AM05 run on TaNbRu5Pt in Pmm2 finished: volume = 14 Å³ per atom
DFT (PBE) run on In4AlN5 in R-3m finished: density = 7.625 g/cm³, mean distance to the nearest neighbour = 2.277 Å, lattice constant a = 3.240 Å, lattice constant c = 39.98 Å, mean distance from the In site to its 6 nearest neighbours = 2.332 Å
rev-vdW-DF2 run on SiS2-type beryllium dichloride, +1.5% uniaxial strain along [001] finished: theoretical smallest direct gap = 6.544 eV
SevenNet-l3i5 (machine-learned potential) run on Al4P3N in P-43m finished: shear modulus (Hill average) = 35.88 GPa, Young's modulus (Hill average) = 96.60 GPa, elastic constant C11 = 135.4 GPa, elastic constant C12 = 89.33 GPa, elastic constant C44 = 48.30 GPa, Poisson's ratio (Hill average) = 0.346
DFT (PBEsol) run on GeTi2O6 in C2 finished: static permittivity = 7
DFT (PBE) run on Hf2Sn2TeS3Se4, free-standing 2D crystal, +2% biaxial strain in its plane finished: mean electron mass = 0.72 electron masses
WC run on SnSi3 in Pmma, +4.5% uniaxial strain along [010], other dimensions held (remark: doubtful: the k-mesh, or the interpolation on it, may be too coarse) finished: density of states within about 0.2 eV of the Fermi level = 0.176 states/eV per atom
DFT (PBEsol) run on Mg2CdZnO4 in P4/mmm, -3% biaxial strain in the (001) plane finished: theoretical band gap = 0.0 eV
DFT (PBEsol) run on RhSbO4 in I41md finished: theoretical band gap = 0.0 eV
PET-MAD-S 1.6 (machine-learned potential) run on MgZnO2 in Pmc21, +1.6% uniaxial strain along [100] finished: energy relative to the unstrained cell = 1.141 meV/atom, uniaxial stress, positive in tension = 1.930 GPa
DFT (PBE) run on Ti2CoCu in P4/mmm, -1% biaxial strain in the (100) plane finished: lattice constant c = 6.227 Å, density = 6.560 g/cm³, mean distance to the nearest neighbour = 2.600 Å, shortest distance from Ti to its first shell of neighbours = 2.581 Å, longest distance from Ti to its first shell of neighbours = 3.245 Å, strain normal to the (100) plane = 1.376 %
HSE06 hybrid DFT run on RuFe3Si4 in R3, -1% biaxial strain in the (0001) plane (remark: doubtful: the step to a band edge, which was taken from another method's bands, may not hold here) finished: theoretical smallest direct gap = 1.177 eV
PET-OMat-S+D3(BJ) (machine-learned potential) run on IrCuF8 in Imm2 finished: volume = 13 Å³ per atom
SevenNet-0 (machine-learned potential) run on CaIn2AsP in P63mc finished: bulk modulus = 51 GPa
DFT (PBE) run on hafnium dioxide in C2/m (remark: doubtful) finished: hole mass (harmonic mean over directions) = 4.846 m_e
DFT (PBEsol) run on VCr3B3C in Amm2, +0.8% biaxial strain in the (001) plane finished: volume = 8 Å³ per atom